{"compound": "the gas-phase dissociation Te(OH)(OiPr)⁺ → Te(OH) + OiPr⁺ (rearranged)", "method": "ωB97M-V//ωB97X-D3(BJ)", "remark": "not checked against measurements", "dissociation energy at 0 K [eV]": 0.04}
{"compound": "gas-phase dissociation SnF4(NMe3)⁺ (in loosely held pieces) → SnF3(NMe3) + F⁺", "method": "ωB97M-V//ωB97X-D3(BJ)", "remark": "not checked against measurements", "dissociation energy at 0 K [eV]": 13.24}
{"compound": "gas-phase dissociation Ru(Me-amd)(CO)⁻ → Ru(Me-amd)⁻ + CO", "system": "Me-amd: N,N'-dimethylacetamidinato", "method": "ωB97M-V//ωB97X-D3(BJ)", "remark": "not checked against measurements; far from the other functionals", "dissociation energy at 0 K [eV]": 2.80}
{"compound": "gas-phase elimination of atomic iodine from SiFBrI⁺ yielding SiFBr⁺", "method": "ωB97M-V//ωB97X-D3(BJ)", "remark": "not checked against measurements", "dissociation energy at 0 K [eV]": 3.32}
{"compound": "the gas-phase dissociation AsFBr2⁻ → AsFBr⁻ + Br", "method": "ωB97M-V//ωB97X-D3(BJ)", "remark": "not checked against measurements; a ground state's spin is unsure", "dissociation energy at 0 K [eV]": 2.88}
{"compound": "gas-phase dissociation TiCp(OH)3⁻ → Ti(OH)3 + Cp⁻", "method": "ωB97M-V//ωB97X-D3(BJ)", "remark": "not checked against measurements", "dissociation energy at 0 K [eV]": 1.72}
{"compound": "gas-phase dissociation TeHMe⁺ → TeMe⁺ + H", "method": "ωB97M-V//ωB97X-D3(BJ)", "remark": "not checked against measurements", "dissociation energy at 0 K [eV]": 2.69}
{"compound": "breakup of the free Sn(OH)3⁻ ion into separated Sn(OH)2 and OH⁻ fragments", "method": "ωB97M-V//ωB97X-D3(BJ)", "remark": "not checked against measurements", "dissociation energy at 0 K [eV]": 3.06}
{"compound": "gas-phase reaction MoCl(OH)⁻ → MoCl⁻ + OH", "method": "ωB97M-V//ωB97X-D3(BJ)", "remark": "not checked against measurements; a ground state's spin is unsure", "dissociation energy at 0 K [eV]": 4.35}
{"compound": "gas-phase dissociation P(CF3)2⁺ (rearranged) → P(CF3) + CF3⁺", "method": "ωB97M-V//ωB97X-D3(BJ)", "remark": "not checked against measurements", "dissociation energy at 0 K [eV]": 3.35}
{"compound": "the gas-phase dissociation InCpMe⁺ → InMe⁺ + Cp", "method": "ωB97M-V//ωB97X-D3(BJ)", "remark": "not checked against measurements", "dissociation energy at 0 K [eV]": 2.78}
{"compound": "dissociation of MoF2⁻ into MoF⁻ and F in the gas phase", "method": "ωB97M-V//ωB97X-D3(BJ)", "remark": "not checked against measurements; a ground state's spin is unsure", "dissociation energy at 0 K [eV]": 5.67}
{"compound": "gas-phase dissociation Co(acac)⁻ → Co⁻ + acac", "system": "acac: acetylacetonato", "method": "ωB97M-V//ωB97X-D3(BJ)", "remark": "not checked against measurements", "dissociation energy at 0 K [eV]": 3.24}
{"compound": "gas-phase elimination of atomic oxygen from CrO2F2⁺ yielding CrOF2⁺", "method": "ωB97M-V//ωB97X-D3(BJ)", "remark": "not checked against measurements; unsure, as CCSD(T) disagrees; the double hybrid and the other functionals disagree; spin-contaminated", "dissociation energy at 0 K [eV]": 2.34}
{"compound": "dissociation of MoCl3Br⁻ into MoCl3⁻ and Br in the gas phase", "method": "ωB97M-V//ωB97X-D3(BJ)", "remark": "not checked against measurements", "dissociation energy at 0 K [eV]": 3.05}
{"compound": "the gas-phase dissociation AlH3(thf)⁻ (in loosely held pieces) → AlH3⁻ + THF", "system": "thf: tetrahydrofuran", "method": "ωB97M-V//ωB97X-D3(BJ)", "remark": "not checked against measurements; the ion is at best metastable; a dipole-bound anion wouldn't show in this basis", "dissociation energy at 0 K [eV]": 0.27}
{"compound": "the gas-phase dissociation GeCl2(NCMe)⁻ (in loosely held pieces) → GeCl(NCMe)⁻ (as loosely held pieces) + Cl", "system": "NCMe: acetonitrile", "method": "ωB97M-V//ωB97X-D3(BJ)", "remark": "not checked against measurements", "dissociation energy at 0 K [eV]": 4.30}
{"compound": "gas-phase dissociation Hf(NHMe)4⁺ → Hf(NHMe)3 + NHMe⁺ (rearranged)", "method": "ωB97M-V//ωB97X-D3(BJ)", "remark": "not checked against measurements", "dissociation energy at 0 K [eV]": 2.85}
{"compound": "gas-phase dissociation GaCl2(NMe2)⁻ → GaCl(NMe2) + Cl⁻", "method": "ωB97M-V//ωB97X-D3(BJ)", "remark": "not checked against measurements", "dissociation energy at 0 K [eV]": 1.97}
{"compound": "gas-phase reaction Ru(C2H4)(CO)4⁻ → Ru(CO)4⁻ + C2H4", "method": "ωB97M-V//ωB97X-D3(BJ)", "remark": "not checked against measurements", "dissociation energy at 0 K [eV]": -0.01}
{"compound": "dissociation of Ge(SiCl3)Cl3⁻ into Ge(SiCl3)Cl2⁻ and Cl in the gas phase", "method": "ωB97M-V//ωB97X-D3(BJ)", "remark": "not checked against measurements", "dissociation energy at 0 K [eV]": 1.95}
{"compound": "breakup of the free Ge(OH)3⁻ ion into separated Ge(OH)2 and OH⁻ fragments", "method": "ωB97M-V//ωB97X-D3(BJ)", "remark": "not checked against measurements", "dissociation energy at 0 K [eV]": 2.83}
{"compound": "gas-phase elimination of atomic bromine from LaBr2(NH2)⁺ yielding LaBr(NH2)⁺", "method": "ωB97M-V//ωB97X-D3(BJ)", "remark": "not checked against measurements", "dissociation energy at 0 K [eV]": 1.39}
{"compound": "gas-phase dissociation Mo(NMe2)2⁺ → Mo(NMe2) + NMe2⁺", "method": "ωB97M-V//ωB97X-D3(BJ)", "remark": "not checked against measurements; a ground state's spin is unsure; the ion is taken intact, though it has a lower isomer", "dissociation energy at 0 K [eV]": 6.09}